Mn3NiPd2 (space group P4/mmm, tetragonal) / PBE / volume: 13.7 Å³ per atom
Rh2ZrAl (space group Fm-3m, cubic) / r²SCAN / net spin moment: 0.00 μ_B/atom
YAcS3 (space group Cmcm, orthorhombic) / HSE06 / calculated E_gap: 1.84 eV
ScVRe (space group Imma, orthorhombic) / r²SCAN / modulus of elasticity in shear: 40.2 GPa / tensile modulus: 111 GPa
UMoC2 (space group Pnma, orthorhombic), species: ice, start: crystal / PBE / −ΔE_rxn with H2O(s): 1.87 eV per molecule / first-step gravimetric water uptake from ice, relative to the starting solid: 10.1 %
Li2Ti2O5 (space group P2/m) / LDA / crystallographic density D_x: 3.76 g/cm^3; vs experimental value: Li2Ti2O5 (cubic): density = 3.5 g/cm³
Lu3NiOs5 (space group P-3m1, trigonal) / PBE / net spin moment: 0.00 μ_B/atom
LiCaVO4 (space group I212121), gap: own, wavelength: 589, thickness: 500 / r2SCAN+U / calculated absorption onset offset E_onset − E_g: 0.16 eV / calculated Kane energy E_P of the lowest direct interband transition: 0.02 eV / polarization anisotropy of the absorption onset: 0.03 eV / α at λ = 589 nm: 0.00 per μm / maximum theoretical power conversion efficiency (PCE) of a solar absorber layer 500 nm thick: 0.0 % / real refractive index (589 nm): 2.11